DFT results

Sr2BN2F in Pnma by HSE06 -> calculated band gap 3.77 eV
CeCu4Al in Cmmm by PBEsol -> calculated band gap 0.00 eV
bismuth sulphate in C2/c by HSE06 -> calculated band gap 6.00 eV
magnesium disulfate in P-1 by HSE06 -> calculated band gap 7.87 eV
tetrafluorosilane in I-43m by GW (G₀W₀@r2SCAN) -> calculated band gap 13.96 eV
AgTa2F12 in P-1 by r2SCAN+D4 -> calculated band gap 1.32 eV
ZnBeGe2N4 in Pc by HSE06 -> calculated band gap 4.04 eV
TiTeSe in P2_1/m by HSE06 with spin-orbit coupling -> calculated band gap 0.00 eV